When trigonal PbSi5Ge6 (P3m1, No. 156) (+2% strain along the [0001] axis, no transverse cell relaxation) is calculated with SevenNet-l3i5 (machine-learned potential), the total energy per atom referenced to zero strain is 2.894 meV/atom and the σ_uniaxial (tensile > 0) is 1.935 GPa.

We ran rigid-ion Morse (force field) on orthorhombic Mn2CoO3 (Immm, No. 71) (-2.4% (001) biaxial strain) and found that its total energy per atom referenced to zero strain is 10.77 meV/atom and its mean in-plane normal stress in the tension-positive convention is -7.065 GPa.

We ran EAM (force field) on orthorhombic W2Ag (Fmmm, No. 69) (+0.75% [100] uniaxial strain) and found that its total energy per atom referenced to zero strain is 0.734 meV/atom and its σ_uniaxial (tensile > 0) is 1.884 GPa.

We ran r²SCAN+D4 on rhombohedral ordered In0.5Ga0.5Sb0.75P0.25 (R3m, No. 160) (+3% [11-20] uniaxial strain) (remark: doubtful) and found that its total energy per atom referenced to zero strain is 5.487 meV/atom.